Simulation summary

Q: What does r²SCAN on r²SCAN+rVV10 geometries give for a surface Cu atom (bonded to 9 Cu, and to N of the adsorbate; 0.3 Å above the adsorbate-free surface's top heavy atom) beside intact adsorbed SiMe3(NMe2) on clean (111) surface of copper (surface concentration Γ = 1.14 nm⁻²)?
A: The Bader charge of Cu (ground state) is 0.14 e and the Bader charge of Cu (with the core hole, counting its charge) is 0.63 e.